RbCsO$_{8}$BrCl (R3m, rhombohedral) / r²SCAN (remark: doubtful) / hole mass (harmonic mean over directions): 6.593 m_e